Calculated properties

PbMnI4 in C2/m | r2SCAN+U+rVV10 | Bader partial charge averaged over Pb sites: 0.98 e | Bader partial charge averaged over Mn sites: 1.22 e | Bader partial charge averaged over I sites: -0.55 e
FeTe2O5 in Pna21 | r2SCAN+U | electron occupation of the 2p subshell per oxygen atom: 5.0 | centroid of the occupied O 2p PDOS (E_VBM = 0): -4.29 eV